| Crystal | Case | Method | Remark | ⁶⁷Zn quadrupole coupling constant (C_Q) [MHz] |
|---|---|---|---|---|
| amorphous InGaZnO4 cooled from the melt at 270 K/ps | Zn atom (bonded to 4 O at 1.91 to 2.00 Å), melt-quench model no. 6, without defects | HSE06 on r²SCAN geometries | such values missed their lab check; a learned potential made the glass | -22.9 |